Computed values

1. SnZnCdGeO6 in No. 146: HSE06 (remark: doubtful: it includes the strain energy of another functional's geometry) energy of mixing from CdZnSn2O6 and CdZnGe2O6 in the R3 structure 5.210 meV/atom